First-principles data

Formula & System & Method & Remark & Result \\
\hline
H$_3$PO$_4$-mediated hydrolytic scission of the Si–O bond in aqueous Si(OH)$_3$-OSn(OH)$_3$ (a molecular model of tin silicate) & 3 further explicit waters, etchant at 1 mol/L, an alternative to the lowest path found, associative path & ωB97M-V/SMD//B3LYP-D4 & this method missed its lab check; the metal has fewer neighbors than in many solids, so may react far more easily than its film; the metal may hold too few waters; forms with a further bridge, which can be much lower, were left out & activation free energy at 25 °C (largest rise from the reactants or any earlier minimum) 59.4 kJ/mol \\
free-standing (110) slab of monoclinic (P21/c) Hf$_{0.5}$Zr$_{0.5}$O$_2$ with 3 cation layers & Hf and Zr in alternate planes, bare & r²SCAN+rVV10 & not checked against measurements; it may have no barrier to the lower form; only metastable & diagonal component of the surface stress tensor along the 5.27 Å cell edge (tension positive) -0.20 N/m; τ$_⊥$ (surface stress normal to the 5.27 Å cell edge, tension positive) 4.47 N/m; absolute in-plane shear surface stress parallel to the 5.27 Å cell edge 0.22 N/m \\
short-circuited SrRuO$_3$/PbTiO$_3$/SrRuO$_3$ (001) capacitor with a tetragonal P4mm film and SrO-terminated electrodes & 21 cation planes thick, ending in TiO2, cubic perovskite SrRuO3 strained to fit the film, abrupt single-domain model, planes counted from the interface that the polarization points away from & r²SCAN+rVV10 & not checked against measurements & local cation–anion polar displacement normal to the interface at cation plane 7 0.19 Å; local cation–anion polar displacement normal to the interface at cation plane 8 0.23 Å; local cation–anion polar displacement normal to the interface at cation plane 9 0.19 Å; local cation–anion polar displacement normal to the interface at cation plane 10 0.23 Å; local cation–anion polar displacement normal to the interface at cation plane 11 0.19 Å; local cation–anion polar displacement normal to the interface at cation plane 12 0.23 Å \\
pristine amorphous InGaZnO$_4$ & etch step Br2(g) → Br (on 1 In and 1 Zn) + Br (on 1 O) (Br2 breaking its Br-Br bond), 1.16 nm² cell & rev-vdW-DF2//r²SCAN+rVV10 & not checked against measurements; one patch of a glass that a learned potential made & E$_{ads}$ of the reactant (negative if bound) -1.32 eV; energy change on forming the product from the separated reactants -0.93 eV \\
non-crystalline In–Ga–Zn oxide with [In]:[Ga]:[Zn] = 5:1:3 & Zn atom (bonded to 4 O; 3.39 Å from the defect) at interstitial H (charge -1; as a hydroxyl; nearest metals Zn at 2.4 Å, Zn at 2.4 Å, In at 2.7 Å, In at 2.7 Å and Ga at 2.7 Å) & r²SCAN & such values missed their lab check; a learned potential made the glass; it may ionize in a larger cell; metals trap two of the electrons, and in HSE06 such forms are almost never as stable as charge +1 & ⁶⁷Zn quadrupole coupling constant (C_Q) -17.9 MHz; EFG tensor asymmetry 0.48 \\
one Sn atom on a free-standing 1H-MoS$_2$ monolayer with a top-bottom S vacancy pair at the closest possible separation & - & RPBE on r²SCAN+rVV10 geometries & the same calculation in r2SCAN+rVV10 missed its lab check; the top is a crossing of two electronic states & energy at the top of the pass-through barrier, relative to the atom far from the sheet 1.98 eV; energy relative to an adatom on the pristine sheet at the transition state for passing through 2.61 eV \\
CH$_3$NH* → CH$_3$* + NH* on the Si-terminated TiSi(210) surface (b < c < a) & - & harmonic transition-state theory on optB88-vdW//rev-vdW-DF2 & the same calculation in rev-vdW-DF2 missed its lab check on barriers & log10 of the rate constant of the forward reaction in s⁻¹ at 200 °C 0.1; log10 of the rate constant of the forward reaction in s⁻¹ at 300 °C 2.4; log10 of the rate constant of the forward reaction in s⁻¹ at 400 °C 4.1; log10 of the reverse reaction rate per site in s⁻¹ at unit coverages and 300 °C -4.1 \\
COH adsorbed on Hf/N-terminated HfN(100) & - & rev-vdW-DF2 & the program warned about an electronic state & shortest C–N bond length between adsorbate and surface 1.43 Å; shortest C–Hf bond length between adsorbate and surface 2.31 Å; shortest O–Hf bond length between adsorbate and surface 2.44 Å; C-O bond length of the adsorbed species 1.55 Å; O-H bond length of the adsorbed species 0.97 Å \\